DFT results

At the DFT (r2SCAN) level, a freestanding 0.77-nm-diameter nanowire oriented along the [111] direction of gold (Fm-3m, No. 225) (periodic cell of 19 atoms, current parallel to the wire, at 300 K) (remark: not checked against measurements; partly reconstructed from the ideal cut) shows a ballistic conductance of 3.94 G₀, a ballistic conductance per cross-sectional area of 0.654 ×10¹⁵ S/m², a ratio to the bulk's ballistic conductance per area of 0.774 and a ratio to the bulk's conductivity (at the same constant relaxation time) of 0.509.

At the PBEsol + non-self-consistent spin-orbit coupling on rescaled r²SCAN geometries level, a free-standing 0.59 nm diameter [0001] nanowire of MoP (P-6m2) (6 atoms per repeat, as Mo3P3, 300 K, current along the wire) (remark: not checked against measurements; very sensitive to the Fermi level) shows a ballistic conductance (Fermi level shifted by -0.2 eV) of 1.00 G₀, a ballistic conductance (Fermi level shifted by -0.1 eV) of 1.00 G₀, a ballistic conductance (Fermi level shifted by +0.1 eV) of 1.96 G₀ and a ballistic conductance (Fermi level shifted by +0.2 eV) of 2.22 G₀.

At the PBEsol on rescaled r²SCAN geometries level, a freestanding 1.07-nm-diameter nanowire oriented along the [110] direction of rhodium silicide (P213, No. 198) (46 atoms per unit cell, composition Rh23Si23, T = 300 K, transport along the wire axis) (remark: not checked against measurements) shows a ballistic conductance of 1.66 G₀, a ballistic conductance per cross-sectional area of 0.145 ×10¹⁵ S/m², a ratio to the bulk's ballistic conductance per area of 1.44 and a ratio to the bulk's conductivity (at the same constant relaxation time) of 0.696.

At the PBEsol on rescaled r²SCAN geometries level, a freestanding 0.44-nm-diameter nanowire oriented along the [2-1-10] direction of ruthenium (P63/mmc, No. 194) (periodic cell of 3 atoms, current parallel to the wire, at 300 K) (remark: not checked against measurements) shows a ballistic conductance of 3.17 G₀, a ballistic conductance per cross-sectional area of 1.65 ×10¹⁵ S/m², a ratio to the bulk's ballistic conductance per area of 1.13, a ratio to the bulk's conductivity (at the same constant relaxation time) of 0.603 and a share of the ballistic conductance in the majority spin channel of 38 %.

According to RPBE on rescaled PBEsol geometries, a freestanding 0.96-nm-diameter nanowire oriented along the [100] direction of cobalt aluminide (Pm-3m, No. 221) (18 atoms per unit cell, composition Al9Co9, T = 300 K, transport along the wire axis) (remark: not checked against measurements) has a ballistic conductance (Fermi level shifted by -0.2 eV) of 8.53 G₀, a ballistic conductance (Fermi level shifted by -0.1 eV) of 7.67 G₀, a ballistic conductance (Fermi level shifted by +0.1 eV) of 6.75 G₀ and a ballistic conductance (Fermi level shifted by +0.2 eV) of 6.58 G₀.

According to DFT (r2SCAN), a freestanding 0.55-nm-diameter nanowire oriented along the [100] direction of aluminum (Fm-3m, No. 225) (periodic cell of 6 atoms, current parallel to the wire, at 300 K) (remark: not checked against measurements; partly reconstructed from the ideal cut) has a ballistic conductance of 5.00 G₀, a ballistic conductance per cross-sectional area of 1.62 ×10¹⁵ S/m², a ratio to the bulk's ballistic conductance per area of 1.10 and a ratio to the bulk's conductivity (at the same constant relaxation time) of 1.07.

At the RPBE on rescaled r²SCAN geometries level, a freestanding 0.96-nm-diameter nanowire oriented along the [100] direction of IrAl (Pm-3m, No. 221) (16 atoms per unit cell, composition Al8Ir8, T = 300 K, transport along the wire axis) (remark: not checked against measurements) shows a ballistic conductance (Fermi level shifted by -0.2 eV) of 8.97 G₀, a ballistic conductance (Fermi level shifted by -0.1 eV) of 8.89 G₀, a ballistic conductance (Fermi level shifted by +0.1 eV) of 6.65 G₀ and a ballistic conductance (Fermi level shifted by +0.2 eV) of 6.69 G₀.

At the DFT (r2SCAN) level, a free-standing 1.18 nm diameter [111] nanowire of Mo (Im-3m) (19 atoms per repeat, 300 K, current along the wire) (remark: not checked against measurements) shows a ballistic conductance (Fermi level shifted by -0.2 eV) of 15.7 G₀, a ballistic conductance (Fermi level shifted by -0.1 eV) of 16.7 G₀, a ballistic conductance (Fermi level shifted by +0.1 eV) of 19.6 G₀ and a ballistic conductance (Fermi level shifted by +0.2 eV) of 23.1 G₀.

According to PBEsol on rescaled r²SCAN geometries, a freestanding 1.02-nm-diameter nanowire oriented along the [001] direction of molybdenum disilicide (I4/mmm, No. 139) (48 atoms per unit cell, composition Mo16Si32, T = 300 K, transport along the wire axis) (remark: not checked against measurements; the k-mesh may miscount a channel) has a ballistic conductance of 5.29 G₀, a ballistic conductance per cross-sectional area of 0.502 ×10¹⁵ S/m², a ratio to the bulk's ballistic conductance per area of 3.57 and a ratio to the bulk's conductivity (at the same constant relaxation time) of 2.38.

According to RPBE on rescaled PBEsol geometries, a freestanding 0.93-nm-diameter nanowire oriented along the [10-10] direction of cobalt (P63/mmc, No. 194) (periodic cell of 28 atoms, current parallel to the wire, at 300 K) (remark: not checked against measurements) has a ballistic conductance (Fermi level shifted by -0.2 eV) of 6.45 G₀, a ballistic conductance (Fermi level shifted by -0.1 eV) of 7.43 G₀, a ballistic conductance (Fermi level shifted by +0.1 eV) of 7.75 G₀ and a ballistic conductance (Fermi level shifted by +0.2 eV) of 7.89 G₀.

According to RPBE on rescaled r²SCAN geometries, a freestanding 1.52-nm-diameter nanowire oriented along the [100] direction of niobium (Im-3m, No. 229) (periodic cell of 33 atoms, current parallel to the wire, at 300 K) (remark: not checked against measurements; functionals differ widely on its moments; its moments gain little, and may vanish with more k-points; the k-mesh may miscount a channel) has a ballistic conductance (Fermi level shifted by -0.2 eV) of 28.1 G₀, a ballistic conductance (Fermi level shifted by -0.1 eV) of 25.5 G₀, a ballistic conductance (Fermi level shifted by +0.1 eV) of 23.9 G₀ and a ballistic conductance (Fermi level shifted by +0.2 eV) of 23.7 G₀.

At the PBEsol on rescaled r²SCAN geometries level, a free-standing 0.49 nm diameter [110] nanowire of TiN (Fm-3m) (6 atoms per repeat, as Ti3N3, 300 K, current along the wire) (remark: not checked against measurements; very sensitive to the Fermi level) shows a ballistic conductance (Fermi level shifted by -0.2 eV) of 1.51 G₀, a ballistic conductance (Fermi level shifted by -0.1 eV) of 1.19 G₀, a ballistic conductance (Fermi level shifted by +0.1 eV) of 2.21 G₀ and a ballistic conductance (Fermi level shifted by +0.2 eV) of 2.93 G₀.

According to DFT (r2SCAN), a freestanding 0.46-nm-diameter nanowire oriented along the [0001] direction of osmium (P63/mmc, No. 194) (periodic cell of 5 atoms, current parallel to the wire, at 300 K) (remark: not checked against measurements; the relaxation wasn't fully converged; magnetic here, unlike the bulk, perhaps spuriously; functionals differ widely on its moments; a lower magnetic state may have been missed) has a ballistic conductance (Fermi level shifted by -0.2 eV) of 4.56 G₀, a ballistic conductance (Fermi level shifted by -0.1 eV) of 4.03 G₀, a ballistic conductance (Fermi level shifted by +0.1 eV) of 3.70 G₀ and a ballistic conductance (Fermi level shifted by +0.2 eV) of 2.99 G₀.

According to RPBE on rescaled r²SCAN geometries, a freestanding 0.43-nm-diameter nanowire oriented along the [111] direction of rhodium (Fm-3m, No. 225) (periodic cell of 7 atoms, current parallel to the wire, at 300 K) (remark: not checked against measurements; functionals differ widely on its moments; another spin state competes) has a ballistic conductance of 2.76 G₀, a ballistic conductance per cross-sectional area of 1.42 ×10¹⁵ S/m², a ratio to the bulk's ballistic conductance per area of 0.659, a ratio to the bulk's conductivity (at the same constant relaxation time) of 0.273 and a share of the ballistic conductance in the majority spin channel of 45 %.

At the PBEsol on rescaled r²SCAN geometries level, a freestanding 0.46-nm-diameter nanowire oriented along the [100] direction of tantalum (Im-3m, No. 229) (periodic cell of 3 atoms, current parallel to the wire, at 300 K) (remark: not checked against measurements; functionals differ widely on its moments; very sensitive to the Fermi level) shows a ballistic conductance of 2.48 G₀, a ballistic conductance per cross-sectional area of 1.19 ×10¹⁵ S/m², a ratio to the bulk's ballistic conductance per area of 0.642 and a ratio to the bulk's conductivity (at the same constant relaxation time) of 0.422.

At the PBEsol on rescaled r²SCAN geometries level, a freestanding 0.57-nm-diameter nanowire oriented along the [100] direction of tungsten disilicide (I4/mmm, No. 139) (6 atoms per unit cell, composition W2Si4, T = 300 K, transport along the wire axis) (remark: not checked against measurements; partly reconstructed from the ideal cut; very sensitive to the Fermi level) shows a ballistic conductance (Fermi level shifted by -0.2 eV) of 3.05 G₀, a ballistic conductance (Fermi level shifted by -0.1 eV) of 2.87 G₀, a ballistic conductance (Fermi level shifted by +0.1 eV) of 1.33 G₀ and a ballistic conductance (Fermi level shifted by +0.2 eV) of 3.75 G₀.